According to r2SCAN+rVV10 with HSE06 band edges, rhombohedral KLuS2(10-14) on tetragonal Rb2HgO2(001) has a valence offset (film less substrate) of 2.45 eV and a conduction offset (film less substrate) of 2.33 eV. At the r2SCAN+rVV10 level, AlB2-type ThNi2(10-10) covered by rock-salt NbN(100) shows a work of separation of 3.37 J/m², a shortest distance across of 1.88 Å and a contact potential of -1.50 eV. At the dielectric-dependent PBE0 level, a-Y0.8Zr0.2O1.6 on top of GaN (remark: a learned potential made the glass) shows a computed insulator gap of 5.606 eV. According to r2SCAN+rVV10, cubic CuBr(110) on tetragonal CuAlSe2(110) (remark: this method missed its lab check) has a valence offset (film less substrate) of 0.26 eV and a conduction offset (film less substrate) of -0.40 eV. According to r2SCAN+rVV10 with HSE06 band edges, cubic PbSe(110) on cubic InAs(110) has a valence offset (film less substrate) of 0.10 eV. According to r2SCAN+rVV10, orthorhombic CuSbS2(001) covered by tetragonal MnPd(110) (remark: this method failed a lab check: work of separation) has a work of separation of 1.40 J/m². According to r²SCAN, a-Al0.5Ta0.5O1.22N0.52 on top of 4H-SiC (remark: a learned potential made the glass) has an insulator density of 5.916 g/cm³ and an insulator's optical permittivity of 4.108. According to r²SCAN, CdTe(110) contacted by HfGe2 has an interface energy of 0.57 J/m². According to r²SCAN, ZnO(000-1) contacted by Zr2Si has an interface energy of -6.30 J/m². At the r2SCAN+rVV10 with HSE06 band edges level, orthorhombic Rb2Se3(110) on SnSe(100) (Pnma) shows a valence offset (film less substrate) of -0.50 eV and a conduction offset (film less substrate) of 0.06 eV. According to r2SCAN+rVV10, cubic LaPd3(111) covered by tetragonal MoSi2(110) has a work of separation of 2.77 J/m², a shortest distance across of 2.40 Å and a contact potential of 0.46 eV. According to r2SCAN with HSE06 band edges, ScSi on InP(001) (remark: this method failed a lab check: a barrier's change between two contacts on one III–V crystal; this method failed a lab check: a barrier's change between two nitrides or other such compounds on Si or Ge) has an electron barrier of 0.20 eV and a hole barrier of 1.13 eV.